- SnGeO2 [#99]: DFT (LDA) (remark: doubtful: the cell and its end members may not have kept one structure) alloy formation enthalpy from the P4/nmm parent compounds SnO and GeO 12.14 meV/atom